Ni3Pt5Si8 (space group Pm, monoclinic) | r²SCAN | DOS within ~0.4 eV of EF: 0.252 states/eV per atom
CdPd8Te6 (space group Pm), middle pair | r²SCAN | DOS within ~0.4 eV of EF: 0.470 states/eV per atom | defect pairing energy (negative when pairing is favourable): -0.028 eV
B1 cadmium monoxide, Lu_Cd defect, x_Lu = 25% | HSE06 | DOS within ~0.4 eV of EF: 0.083 states/eV per atom
Pt2CuTi3 (space group P4/mmm, tetragonal) | r²SCAN | DOS within ~0.4 eV of EF: 1.064 states/eV per atom | Hill shear modulus: 70.40 GPa | aggregate Young's modulus Y (VRH): 187.5 GPa | elastic stiffness c11: 264.4 GPa | elastic stiffness c12: 131.8 GPa | elastic stiffness c13: 153.3 GPa
Ge5Se6 (space group C2/m), S substituting for Se (site 1 of 2), 16.7% S | HSE06 | DOS within ~0.4 eV of EF: 0.325 states/eV per atom
MgZn4 (space group C2/m), In substituting for Zn (site 1 of 2), 1 in 24 | r²SCAN (remark: doubtful) | DOS within ~0.4 eV of EF: 0.282 states/eV per atom
Au5Sc (space group P-62m, hexagonal), Cd_Au defect (next to 10 Au and 2 Sc), 1 out of 30 | r2SCAN+SOC | DOS within ~0.4 eV of EF: 0.481 states/eV per atom
Mo2NbTaC2 (space group P3m1, trigonal), W_Ta defect, 1 out of 4 | r2SCAN+D3(BJ) | DOS within ~0.4 eV of EF: 0.377 states/eV per atom
Cu2In (space group Fd-3m) | vdW-DF-cx (remark: doubtful) | DOS within ~0.4 eV of EF: 0.281 states/eV per atom
Sr2AgGe2 (space group C2/m), neutral C interstitial, 30-atom cell | TASK | DOS within ~0.4 eV of EF: 0.277 states/eV per atom
Mo2TiHfN2 (space group Pm, monoclinic), B_i⁰ defect, calculated in a cell of 24 atoms | r²SCAN | DOS within ~0.4 eV of EF: 0.442 states/eV per atom
Fe4CoAl5 (space group P4/mmm) | r2SCAN+rVV10 | DOS within ~0.4 eV of EF: 0.766 states/eV per atom | spin polarization near EF: -68.81 % | largest local magnetic moment (spin contribution): 1.158 μ_B